According to HSE06+D3(BJ), C4Cl3CoO4Ge in R3 (at 2 GPa) has a computed band gap of 4.6 eV. At the SG4 level, MgScRhPt in P4/nmm shows a computed band gap of 0.0 eV. At the PBEsol level, D022 VPt₃ (spins alternating (001) planes) shows a computed band gap of 0.0 eV. According to evGW0@PBEsol, GaAl₇Sb₂As₆ in Pm has a computed band gap of 1.4 eV. According to HSE06, CrCo in P4/mmm has a computed band gap of 0.0 eV. At the HSE06+D3(BJ) level, AlGaSe₂Te in R3m shows a computed band gap of 0.8 eV. At the r²SCAN level, Cu₅Ge in R32 (+1.5% uniaxial strain along [11-20], other dimensions held) shows a computed band gap of 0.0 eV. At the HSE06 level, Sc5YGaN7 in R3m shows a computed band gap of 1.2 eV.